Simulation summary

We ran HSE06 on an O vacancy near the interface of HfO₂/SiO₂ on Si(001) (SiO₂ side of interface 1 between the upper Si(001) surface and amorphous SiO₂, depth 2.2 Å, site coordinated to 2 Si) (remark: one site in one model) and found that its net spin magnetic moment in charge state +1 is 1 Bohr magnetons, its closest Si–Si distance across the vacancy at charge +1 is 2.93 angstrom and its maximum on-site spin moment from Hirshfeld partitioning, on Si, charge state +1 is 0.61 Bohr magnetons. When the hcp Ru(0001) / 7 atomic planes of bcc Ta(110) / hcp Ru(0001) junction (bottom-to-top order, 11:9:11 commensurate interface supercell (surface cells per layer), max. strain 0.1%, layer-to-layer twist of close-packed rows 5°, then 5°) is calculated with LAK + Landauer transport (remark: the same calculation in r2SCAN missed its lab check on sharp joins of pure metals; an idealized interface), the resistance-area product is 1.35 fΩ m², the mean electron reflectance is 69.7 % and the Landauer conductance per unit area is 0.5142 ×10¹⁵ S/m². We ran rev-vdW-DF2 on the AlH₃Cl + NiCl → AlH₂Cl + NiHCl reaction with all species adsorbed on Al/Ni-terminated NiAl(110) (remark: this method missed its lab check) and found that its energy barrier measured from the isolated adsorbed reactants is 0.36 eV. We ran r2SCAN on an ordered alloy with Sn on 1 of 16 Si sites in Si in Fd-3m (neutral Si15Sn cell of symmetry F-43m, in shear on (111) along [11-2], other stresses relaxed) and found that its strain perpendicular to the slip plane at a shear strain of 1.4% is 0.0 %, its strain perpendicular to the slip plane at a shear strain of 3.5% is 0.0 %, its strain perpendicular to the slip plane at a shear strain of 7% is 0.1 %, its strain perpendicular to the slip plane at a shear strain of 10.5% is 0.1 %, its strain perpendicular to the slip plane at a shear strain of 14% is 0.2 % and its strain perpendicular to the slip plane at a shear strain of 17.5% is 0.1 %. We ran r²SCAN+rVV10 on a 4-layer stack of WS2 in AbA BcB CaC AbA stacking (sites lettered from the bottom, anions in capitals) (remark: not checked against measurements) and found that its wavefunction weight on layer 1 from the bottom at the conduction band edge Ec is 100 %, its wavefunction weight on layer 2 from the bottom at the conduction band edge Ec is 0.00 %, its wavefunction weight on layer 3 from the bottom at the conduction band edge Ec is 0.00 % and its wavefunction weight on layer 4 from the bottom at the conduction band edge Ec is 0.00 %. We ran r²SCAN on r²SCAN+rVV10 geometries on a surface Cu atom (bonded to 9 Cu, and to S of the adsorbate; level with the adsorbate-free surface's top heavy atom; one of 2 alike) beside reacted SOCl2 (split into OS (on Cu) and 2 × Cl (on Cu)) on pristine copper (111) substrate (at a coverage of 1.14/nm²) (remark: other products may be lower) and found that its Bader atomic charge q(Cu) in the electronic ground state is 0.10 e, its q_Bader(Cu) with the core hole (hole charge included) is 0.59 e and its spread of the Cu 2p3/2 initial-state shifts across like atoms (highest minus lowest) is 0.07 eV. When C on O's site next to interstitial H in α-quartz SiO2 in P3221 (net spin 0 μB at charge +1 and 1 μB at charge 0) is calculated with DD-r²SCAN, the (+/0) defect level above the top of the valence band is 3.07 eV and the (+/0) defect level below the bottom of the conduction band is 7.51 eV. We ran LAK on r²SCAN geometries on a Ga atom (neighbours O at 1.89, 1.89, 1.90, 1.93 and 1.95 Å; nearest metal Ga at 2.84 Å; 5.24 Å from the defect) at interstitial H (charge 0; as a hydroxyl; nearest metals Ga at 2.1 Å, Ga at 2.5 Å, Ga at 2.6 Å, Ga at 3.0 Å and Ga at 3.0 Å) in amorphous Ga₂O₃ (a-Ga₂O₃) (remark: a learned potential made the glass; it may ionize in a larger cell; this form is never the stable one in HSE06) and found that its site-projected s spin magnetisation (PAW sphere) is 0.004 electrons, its np↑ − np↓ within the atomic PAW sphere is 0.001 electrons and its d component of the site-projected spin magnetisation (PAW sphere) is 0.000 electrons. When gaseous TiCp2 (name: bis(cyclopentadienyl)titanium) is calculated with binary-encounter-Bethe (BEB) theory on Hartree-Fock orbitals with an ωB97M-V threshold (remark: not checked against measurements; Hartree-Fock's electronic state may differ from DFT's), the maximum total ionisation cross section by electron impact is 27.5 Å² and the peak position of the electron-impact ionization cross section is 70 eV. When the Ge–C complex (Ge_Si–C_N) in beta-Si₃N₄ (defect charge +1, at the N position coordinated by 3 silicon atoms at 1.73 Å) is calculated with r2SCAN (remark: such values missed their lab check), the initial-state shift in N 1s core-electron binding energy (ΔCEBE) from its perfect-crystal value, for a single atom 3.5 Å from the defect center is 0.38 eV, the initial-state shift in N 1s core-electron binding energy (ΔCEBE) from its perfect-crystal value, for a single atom 3.7 Å from the defect center is 0.39 eV, the initial-state shift in N 1s core-electron binding energy (ΔCEBE) from its perfect-crystal value, for a single atom 4.3 Å from the defect center is 0.72 eV, the initial-state shift in N 1s core-electron binding energy (ΔCEBE) from its perfect-crystal value, for a single atom 4.8 Å from the defect center is 0.74 eV and the initial-state shift in N 1s core-electron binding energy (ΔCEBE) from its perfect-crystal value, for a single atom 5.0 Å from the defect center is 0.73 eV. When rutile TiO₂ with 2 Zn_Ti and 2 V_O per 8-f.u. cell (minimum-energy configuration among those examined, no residual stress, sp. gr. P1, rutile parent-cell axes (a ≤ b)) is calculated with LDA (remark: the same calculation in r2SCAN+rVV10 missed its lab check; the rutile cell is probably only metastable; the cell is polar, so this may be a frozen ferroelectric's response; undoped rutile TiO2 comes out much too soft), the a-axis soft-mode frequency is 194 cm-1, the polar soft-mode frequency ωSM along b is 272 cm-1, the c-axis soft-mode frequency is 389 cm-1, the soft-mode dielectric strength normalised to the sum over all polar phonons (E ∥ a) is 0.11, the b-axis soft-mode contribution normalized to the b-axis ionic dielectric constant is 0.17 and the relative contribution of the soft mode to the lattice dielectric constant along c is 0.14. When a Cl atom (bonded to Ga) of intact adsorbed GaCl3 on bare amorphous InGaZnO4 (coverage 0.86 per nm²) is calculated with r²SCAN ΔSCF on r²SCAN+rVV10 geometries (remark: its lab check passed, but had no case like this; one small patch, and a learned potential made the glass; partly dissociated, with a bond stretched by over 18%), the chlorine 2p3/2 ionisation energy referred to the adsorbate-free surface's vacuum level after calibration against a single measured line is 204.30 eV. We ran r²SCAN+rVV10 on polar orthorhombic (Pca21) HfO2 with Ce on 6.25% of the cation sites, with the dopants filling adjacent cation planes in turn, normal to the polar phase's b axis (stress-free, Hf30Ce2O64 cell) (remark: not checked against measurements) and found that its VRH bulk modulus is 224 GPa and its G_VRH is 116 GPa. We ran r2SCAN on the H–Si complex (Hᵢ–Si_Y) in cubic Y₂O₃ in Ia3̄ (minimum-energy configuration at every charge state) (remark: not checked against measurements) and found that its minimum eigenvalue of the elastic dipole tensor P(q = +2), electron chemical potential at the VBM (positive for a defect that expands the host) is -11.4 eV, its middle principal elastic dipole moment at charge +2, Fermi level at VBM (sign convention: positive expands the crystal) is -8.8 eV and its largest principal value of the elastic dipole tensor in charge state +2 with the Fermi level at the VBM (positive for lattice expansion) is -5.4 eV. We ran r²SCAN+rVV10 on SiH₄ on clean Ta-terminated θ-TaN(0001) (non-dissociative adsorption, θ = 1.12 nm⁻²) (remark: the surface is metastable, as it has a lower form; at best metastable, as a reacted form is lower in r2SCAN+rVV10) and found that its Q_Bader(adsorbate), net is -1.04 e and its ΔWF on adsorption is -0.31 eV. When an ordered monolayer of the thiol C11H22S (R-SH → RS* + ½ H2, R = undec-10-enyl) on pristine (110) facet of W (surface density 3.54 molecules per nm², 1 in each cell) is calculated with rev-vdW-DF2, the number of gauche dihedrals in the tail chains is 0 per cell, the average number of bonds anchoring the adsorbate to the surface is 3 per molecule and the average S–W bond length (molecule–surface) is 2.49 angstrom. When breakdown of CH₃NC(CH₂)NCH already adsorbed on ruthenium (101̄1) into CH₃NCCH₂* and HCN* is calculated with harmonic transition-state theory on rev-vdW-DF2 (remark: this method missed its lab check on barriers), the log10 of the forward rate constant in s⁻¹ at 200 °C is 8.6, the log10 of the forward rate constant in s⁻¹ at 300 °C is 9.5, the log10 of the forward rate constant in s⁻¹ at 400 °C is 10.1 and the log10 of the site-normalized backward rate constant in s⁻¹ at unit coverages, 300 °C is 0.0. We ran RPBE ΔSCF on r²SCAN+rVV10 geometries on an O atom (in C2CoNO3; bonded to N) of reacted Co(CO)3(NO) (split into C2CoNO3 (on Co and Si) and CO (on Co)) on clean Si-Co-Si trilayer-terminated CoSi₂(111) (at a coverage of 0.91/nm²) (remark: not checked against measurements; other products may be lower) and found that its BE(O 1s) + Φ(adsorbate-free surface) − BE(O 1s, O bonded to N in Co(CO)₃(NO) gas) is -2.38 eV. When F at an interstitial site (Fᵢ) in c-In₂O₃ (q = -1) is calculated with r2SCAN, the average net Bader charge of 2 indium atoms at a distance of 4.2 Å from the defect centre is 1.94 e. When an N vacancy near the interface of Si4O5N2 on Si(001) (2.1 Å into the amorphous Si4O5N2 from interface 1, at a site bonded to 3 Si) is calculated with HSE06 (remark: one site in one model; the defect moves or rebonds away from this site), the net spin magnetic moment in charge state 0 is 1 Bohr magnetons, the closest Si–Si distance across the vacancy at charge 0 is 3.04 angstrom and the maximum on-site spin moment from Hirshfeld partitioning, on Si, charge state 0 is 0.45 Bohr magnetons. We ran RPBE at r²SCAN's lattice on the S–C complex (S_N–C_N) in cubic BN in F4̄3m (charge +1, Cs symmetry, atom: the defect's C, with 4 B as neighbours) and found that its highest single-atom vibrational wavenumber in a 96-site cell with one k-point and all other atoms frozen is 984 cm-1. We ran vdW-DF2 on atomic N adsorbed on TiN(111), with a full layer of O in the places of the next N (surface coverage 1.08 /nm²) (remark: not checked against measurements; an idealized termination; a bond of the surface opens) and found that its ΔE_ads (negative means binding) is -2.99 eV and its adsorption energy referenced to half a gas-phase N₂ molecule is 2.12 eV. We ran PBE0-D3(BJ)/SMD//B3LYP-D4 on the aqueous cleavage of the Si-Si bond of Si(SiH3)F2-SiH3 (a cluster model of silicon) by HF (2 further explicit waters, etchant at 1 mol/L, associative path) (remark: this method missed its lab check) and found that its Gibbs free energy of activation ΔG‡ at 25 °C for the greatest climb from the reactants or any previously reached minimum is 91.8 kJ/mol and its decadic logarithm of the Eyring–Polanyi rate per bond in s⁻¹ at 25 °C with etchant at 1 mol dm⁻³ is -3.3. When Na migration by the vacancy mechanism in MoSi2 in I4/mmm (on Si's site, paired with a vacancy of Si) is calculated with RPBE on r²SCAN geometries (remark: not checked against measurements; activation energies built on it missed their lab check), the in-plane migration barrier, (001) plane is 0.98 eV, the upper limit on the migration energy for diffusion in all three dimensions is 1.73 eV and the E_saddle,max (solute hops) − E_min (solute–vacancy pair) is 0.21 eV.